Computed values

[r2SCAN+rVV10] MoCl₅ on clean α-MoO₃(010), 0.77 intact molecules per nm² (remark: the gap nearly closes, so it's sensitive to the cell and method): shortest bond length between an Mo atom of the adsorbate and an O atom of the surface = 2.12 Å, largest Δd(Mo-Cl) on adsorption = 0.065 Å